Computed values

RPBE gives diffusion of the pair of substitutional O and a vacancy on N sites along the Σ13 (31-40) twin boundary in WC-type TaN (remark: not checked against measurements) a defect segregation energy with respect to bulk TaN (negative = bound) of -3.60 eV.